With HSE06, we obtain for Ga on Al's site next to a vacancy of N in wurtzite AlN (space group P63mc) (charge -2, spin 1/2, about Cs symmetry, nucleus: Al with 3 N at 1.94 to 1.96 Å, 2.71 Å from the atom with the most spin, mean of 2 alike) a quadrupole coupling eQVzz/h of ²⁷Al of 6.52 MHz, a field-gradient asymmetry η of 0.87, a net spin on the atom (in its Voronoi cell) of 0.178 electrons, a net s spin on the atom (in its PAW sphere) of 0.036 electrons, a net p spin on the atom (in its PAW sphere) of 0.041 electrons and a net d spin on the atom (in its PAW sphere) of 0.006 electrons.
Calculations on an F atom (in a molecule with no bond to the surface; bonded to C; one of 8 alike) of intact adsorbed octafluorocyclobutane on bare amorphous InGaZnO4 substrate (surface coverage 0.86 nm⁻²) with r2SCAN+rVV10 (remark: one small patch, and a learned potential made the glass) yield a bond length F-C of 1.32 Å and a height above the adsorbate-free surface's top heavy atom of 1.5 Å.
With r2SCAN, we obtain for Li on Cu's site in amorphous Cu50Ta50 (mean over sites) (remark: a learned potential made the glass) a Bader charge of Li of 0.81 e, a Bader volume of Li of 2.8 Å³, a magnetic moment of Li of 0 μB and a distance from Li to its nearest atom of 2.34 Å.
With r2SCAN, we obtain for an excess chlorine atom in a-W2N (in one cell, at the highest saddle of the easiest endless path, with nearby atoms W 2.40, W 2.47, W 2.49, N 2.57, W 2.57, N 2.62, N 2.66, W 2.71, W 2.95 Å away, without zero-point energy) (remark: not checked against measurements; the glass itself settled at a saddle, which makes this unsure; for H in metallic glasses such barriers are mostly above the measured ones; a learned potential made the glass) an activation energy of permeation (per atom, from Cl2 gas) of 4.12 eV.
Calculations on the reaction Al-O + HCl → Al-Cl + H-O of one molecule with one Al-O bond in Al2SiO5 with an amorphous structure (at one 1.7 Å bond picked for a low transition state and for a low product, with the attacked Al bonded to 4 O, and the leaving O to 2 Al at an angle of 126° to the bond, in the product) with r2SCAN+rVV10 (remark: a learned potential made the glass; other bonds change too; the molecule falls apart with no barrier; the attacked bond doesn't fully break) yield a distance from the attacked Al to the leaving O of 1.88 Å, a distance from the attacked Al to the molecule's Cl of 2.36 Å, a distance from the molecule's Cl to the transferred H of 2.30 Å and a distance from the leaving O to the transferred H of 0.98 Å.
With RPBE//r2SCAN+rVV10, we obtain for the reaction O-Zr(C5H5)(NMe2)2* + NH3 → O-Zr(NH2)(NMe2)2* + CpH (co-reactant's ligand exchange; following O-H* + ZrCp(NMe2)3 → O-Zr(C5H5)(NMe2)2* + HNMe2; the grafted Zr is bonded to one O of the surface) on (101) surface of α-cristobalite SiO2 with 4.9 Q³ silanols per nm² (calculated in a cell of 1.63 square nanometers) (remark: r2SCAN+rVV10 missed its lab check on barriers; a barrierless path may exist; a higher saddle may lie on the way) an activation barrier (from the adsorbed state) of 1.44 eV, a transition-state energy (relative to the separated reactants) of 1.20 eV, a reverse barrier (from the adsorbed products) of 0.54 eV and an overall barrier (largest rise from any state to a later one, desorption included) of 1.44 eV.
With rev-vdW-DF2//r2SCAN+rVV10, we obtain for the removal of one surface atom as TiF4(g) on fluorinated TiO2(anatase)(001), 4.7 terminal F per nm², with 3.1 O per nm² replaced by 2 F each (simulation cell with a 1.28 nm² cross-section parallel to the surface) (remark: not checked against measurements; a rebuilt layer, which a real surface needn't reach; an upper bound) a removal energy (at the easiest site found, with any ligands taken from the surface) of 3.00 eV.
With r2SCAN with semicore states, we obtain for a Ga atom (bonded to 4 O at 1.82 to 1.91 Å) in amorphous In-Ga oxide (In:Ga = 2:1) (defect-free, quenched sample 8) (remark: such values missed their lab check; a learned potential made the glass) a quadrupole coupling C_Q of ⁷¹Ga of 19.1 MHz.